Simulation summary

At the LDA (VWN) level, ScZrRhCu (F-43m) (+1.5% biaxial strain in the (001) plane) shows a density of states within about 0.2 eV of the Fermi energy of 0.781 states/eV per atom and an average electron speed at the Fermi level of 3.768 10⁵ m/s. At the AM05 level, CdYZn₄ (P6/mmm) shows a density of states within about 0.2 eV of the Fermi energy of 0.429 states/eV per atom. According to PET-OMat-S (machine-learned potential), Mg₂CoZn₂Cu (C2/m) has a bulk modulus of 86 GPa. At the rev-vdW-DF2 level, LaBiRuAlO₆ (R3) (P = 12 GPa) shows a density of states within about 0.2 eV of the Fermi energy of 0.433 states/eV per atom, a spin polarization near EF of -82.66 % and a maximum site-projected spin moment of 0.716 μB. According to HSE, LiAgMgSiSe₃Te (P1) has a ΔEf of -0.78 eV/atom. At the GGA-PBEsol level, CaPbSO₆ (P312) shows an electron effective mass m* of 0.42 mₑ. According to GGA-PBEsol, ScCuOS (P4/nmm) has an elastic Debye temperature θD of 380.0 K. According to r²SCAN, MgLa2HfO6 (R-3) has a mean atomic volume of 13.1 Å^3/atom. At the GGA-PBEsol level, ZnGa2Se2Te2 (P1) shows a hole conductivity effective mass (directional harmonic mean) of 0.226 mₑ, a G_Hill of 23.05 GPa, a Hill Young's modulus EH of 57.44 GPa, a maximum phonon frequency at Γ (simulation cell) of 237.2 1/cm, a Hill-averaged Poisson ratio of 0.246 and a longitudinal sound velocity vl (polycrystalline) of 3.522 km s⁻¹. According to PBEsol+DMFT, Ti₃GaC (Pm3̄m) has a maximum PM-phase persistent d-shell moment of 0.145 μB, a maximum equal-time d-shell moment of 1.598 μB and a mass enhancement factor of 1.204. According to GGA-PBEsol, ordered MgS₀.₅Se₀.₅ (P3m1) has a mean atomic volume of 24.3 Å^3/atom. At the HLE16 level, sodium cadmium phosphate (I4̄) (biaxial ε∥ = -1.5%, (100) plane) shows a one-third of the trace of the high-frequency dielectric tensor of 2.164 and a static refractive index n(0) averaged over directions of 1.471. At the PET-OMAD-S+D3(BJ) (machine-learned potential) level, AgHgPSe₄ (Pc) shows a G_Hill of 19.34 GPa, a Hill Young's modulus EH of 50.99 GPa, a maximum phonon frequency at Γ (simulation cell) of 413.1 1/cm, a Hill-averaged Poisson ratio of 0.318, a longitudinal sound velocity vl (polycrystalline) of 3.246 km s⁻¹ and a transverse acoustic velocity vT in polycrystalline form of 1.677 km s⁻¹. According to r²SCAN, MoSnO₄ (P2₁3) (remark: doubtful: two programs disagree under PBEsol) has a ΔEf of -1.89 eV/atom. According to GGA-PBEsol, LiZn₂GaSe₄ (I4̄2m) has a hole conductivity effective mass (directional harmonic mean) of 0.344 mₑ, a G_Hill of 22.86 GPa, a Hill Young's modulus EH of 59.73 GPa, an elastic stiffness coefficient c11 of 70.25 GPa and an elastic stiffness coefficient c12 of 39.78 GPa. At the PET-OMat-S+D3(BJ) (machine-learned potential) level, orthorhombic Bi2Se3 (Pnma) shows a ΔEf of -0.38 eV/atom. When Bi2Se3 (R-3m) is measured, the formation enthalpy is -33.5 kcal/mol (298 K, high-temperature calorimetry). According to rVV10, SnWMoS₆ (Cm) (+2% strain along the [010] axis, no transverse cell relaxation) has a calculated smallest direct gap of 0.307 eV. According to GGA-PBEsol, RuPtO₄ (Cmmm) (P = 4 GPa) has a mean atomic volume of 10.4 Å^3/atom. At the MS0 level, Ga₂BP₃ (Cmc2₁) (under uniaxial strain of +0.75% in the [010] direction) shows a mean atomic volume of 17.0 Å^3/atom. At the HSE level, 8H-SiC (P63mc) (-1.5% uniaxial strain along [0001]) shows a calculated energy band gap of 2.60 eV. When unstrained SiC (8H, P63mc) is measured, the band gap is 2.86 eV (indirect, exciton gap). According to PET-MAD-S 1.6 (machine-learned potential), Zr2HfC3 (Immm) has a mean atomic volume of 12.9 Å^3/atom. At the r²SCAN level, Al₄NAs₂Sb (I4̄) (remark: doubtful) shows a hole conductivity effective mass (directional harmonic mean) of 0.359 mₑ. At the LDA level, half-Heusler HfPtGe (under uniaxial strain of +3.6% in the [001] direction) shows a frequency of the lowest Γ-point optical mode (negative values denote imaginary frequencies) of 162.1 1/cm. At the LDA level, KAlBiH (P3m1) shows a mean atomic volume of 24.3 Å^3/atom. According to vdW-DF2, SnZnSe2 (P63mc) (remark: without LO-TO splitting) has an ω_max(Γ) of 209 1/cm. At the r²SCAN level, Hf₂GeN₄ (P3̄m1) shows a mean atomic volume of 13.7 Å^3/atom. According to GGA-PBEsol, GeSiN₂O (Cc) has an elastic Debye temperature θD of 628.4 K. At the PET-MAD-S 1.6 (machine-learned potential) level, Mg₂Cd₂STe₃ (Cm) (biaxial ε∥ = -2.4%, (001) plane) shows a mean atomic volume of 30.9 Å^3/atom. According to GGA-PBEsol, NaCa₂TaO₅ (Immm) has a frequency of the lowest Γ-point optical mode (negative values denote imaginary frequencies) of -99.08 1/cm, a one-third of the trace of the high-frequency dielectric tensor of 3.999 and a static refractive index n(0) averaged over directions of 2.000. According to PET-OMat-S (machine-learned potential), TiRu2IrAl2 (Cmmm) has a frequency of the lowest Γ-point optical mode (negative values denote imaginary frequencies) of 118.2 1/cm. According to GGA-PBEsol, Ga₅Al₂P₃Sb₄ (R3m) (biaxial ε∥ = +1.5%, (0001) plane) has an E(ε) − E(0) of 4.603 meV/atom and a direction-averaged in-plane stress σip (positive for tension) of 1.927 GPa. At the r²SCAN level, AgAsSe (P3̄m1) shows a density of 5.622 g/cc, a mean nearest-neighbour (NN) spacing of 2.480 angstrom, an a of 4.110 angstrom, a lattice parameter c of 10.57 angstrom and an average of the 4 shortest interatomic distances from the Ag site of 2.575 angstrom.